Calculated properties

formula, case, theory, remark, thermochemical threshold at 0 K [eV]
electron-induced dipolar dissociation of gaseous SiHBr2I into Br⁻ and SiHBrI⁺, -, r2SCAN-D4//ωB97X-D3(BJ), not checked against measurements, 8.00
gas-phase dissociative electron attachment e⁻ + AgCl(PMe3) → AgCl⁻ + PMe3, -, ωB97M-V//ωB97X-D3(BJ), not checked against measurements, 0.34
gas-phase ion-pair formation e⁻ + SnH2(thf) → SnH(thf)⁺ + H⁻ + e⁻, thf: tetrahydrofuran, B2GP-PLYP-D3(BJ)//ωB97X-D3(BJ), not checked against measurements, 7.82
reaction NbOF3(g) + e⁻ → NbOF2⁺(g) + F(g) + 2e⁻, -, PBE0-D3(BJ)//ωB97X-D3(BJ), not checked against measurements, 14.93
reaction IrCl3Br(g) + e⁻ → IrCl2Br⁻(g) + Cl(g), -, B2GP-PLYP-D3(BJ)//ωB97X-D3(BJ), not checked against measurements; a ground state's spin is unsure, -1.12
the gas-phase dissociative ionization e⁻ + YCl2Br → YClBr + Cl⁺ + 2 e⁻, -, PBE0-D3(BJ)//ωB97X-D3(BJ), not checked against measurements, 18.21
the gas-phase dissociative electron attachment e⁻ + W(NMe2) → W⁻ + NMe2, -, r2SCAN-D4//ωB97X-D3(BJ), not checked against measurements, 2.31
gas-phase dipolar dissociation e⁻ + Mo(C4H6)(CO) → Mo(C4H6)⁻ + CO⁺ + e⁻, ligand: butadiene, PBE0-D3(BJ)//ωB97X-D3(BJ), not checked against measurements; a ground state's spin is unsure, 15.56
the gas-phase dissociative ionization e⁻ + GeH(OH)3 → GeH(OH)2 + OH⁺ + 2 e⁻, -, CCSD(T)//ωB97X-D3(BJ), not checked against measurements, 17.54
reaction SiI3(g) + e⁻ → SiI2⁺(g) + I(g) + 2e⁻, -, B2GP-PLYP-D3(BJ)//ωB97X-D3(BJ), not checked against measurements, 10.21
gas-phase dissociative ionization e⁻ + Ni(MeCp)(allyl) → Ni(MeCp) + allyl⁺ + 2 e⁻, -, ωB97M-V//ωB97X-D3(BJ), not checked against measurements, 10.92
gas-phase dissociative ionization e⁻ + TeCl(OEt) → TeCl⁺ + OEt + 2 e⁻, -, PBE0-D3(BJ)//ωB97X-D3(BJ), not checked against measurements; a structure keeps a stray imaginary mode, 10.90
gas-phase dissociative electron attachment e⁻ + GeH2(PMe3) → GeH(PMe3) + H⁻, -, r2SCAN-D4//ωB97X-D3(BJ), not checked against measurements, 2.18
the gas-phase dissociative electron attachment e⁻ + Hf(EtCp)(NMe2)2 → Hf(NMe2)2⁻ + EtCp, -, r2SCAN-D4//ωB97X-D3(BJ), not checked against measurements, 4.10
the gas-phase dissociative ionization e⁻ + V(SH)3 → V(SH)2 + SH⁺ + 2 e⁻, -, CCSD(T)//ωB97X-D3(BJ), not checked against measurements; some of this molecule's thresholds have a large triples correction, 13.32
the gas-phase dissociative ionization e⁻ + CCl3I → CCl2I + Cl⁺ + 2 e⁻, -, PBE0-D3(BJ)//ωB97X-D3(BJ), -, 15.72
reaction Ir(O)H(g) + e⁻ → IrH⁻(g) + O(g), -, CCSD(T)//ωB97X-D3(BJ), not checked against measurements; some of this molecule's thresholds have a large triples correction, 3.29
ionizing electron–CHF2CN collision producing CHF2 + CN⁺ + 2e in the gas phase, parent molecule: difluoroacetonitrile, ωB97M-V//ωB97X-D3(BJ), -, 18.91
the gas-phase dissociative electron attachment e⁻ + Ir(MeCp)(C4H6) → Ir(C4H6)⁻ + MeCp, ligand: butadiene, r2SCAN-D4//ωB97X-D3(BJ), not checked against measurements, 4.12
gas-phase dissociative ionization e⁻ + Ga(NMe2)3 → Ga(NMe2)2⁺ + NMe2 + 2 e⁻, -, PBE0-D3(BJ)//ωB97X-D3(BJ), not checked against measurements, 9.23
gas-phase dissociative electron attachment e⁻ + Hmmp → mmp⁻ + H, "parent molecule: 1-methoxy-2-methyl-2-propanol, mmp: 1-methoxy-2-methyl-2-propoxyl radical", CCSD(T)//ωB97X-D3(BJ), not checked against measurements, 2.52
gas-phase dissociative electron attachment e⁻ + IrCp → Ir⁻ + Cp, -, B2GP-PLYP-D3(BJ)//ωB97X-D3(BJ), not checked against measurements, 1.58
gas-phase dissociative electron attachment e⁻ + TaCl2(NMe2) → TaCl2 + NMe2⁻, -, B2GP-PLYP-D3(BJ)//ωB97X-D3(BJ), not checked against measurements; a ground state's spin is unsure, 3.71
gas-phase DEA channel CF2ClCF2Cl + e⁻ → CF2ClCFCl⁻ (as loosely bound fragments) + F, "parent molecule: 1,2-dichlorotetrafluoroethane", r2SCAN-D4//ωB97X-D3(BJ), not checked against measurements, 2.45